DFT results

r2SCAN+rVV10 run on C6H9BrN4O (space group P-1, No. 2) finished: E_f = -0.2 eV atom⁻¹
r2SCAN+rVV10 run on BaSrMnS3 (space group Cmcm, No. 63) finished: E_f = -2.0 eV atom⁻¹
r2SCAN meta-GGA run on LaRhSi2 (space group R-3m) finished: E_f = -1.0 eV atom⁻¹
r2SCAN+rVV10 run on BaLaPdSe3 (space group Cmcm, No. 63) finished: E_f = -1.8 eV atom⁻¹
r2SCAN meta-GGA run on CaMg2SbN (space group P4/mmm, No. 123) finished: E_f = -0.9 eV atom⁻¹
r2SCAN meta-GGA run on V2GaN (space group R3m, No. 160) finished: E_f = -0.8 eV atom⁻¹
r2SCAN meta-GGA run on BaPdZn3 (space group Cmcm, No. 63) finished: E_f = -0.3 eV atom⁻¹
r2SCAN+U run on Sr2FeSbO6 (space group P-1, No. 2) finished: E_f = -2.5 eV atom⁻¹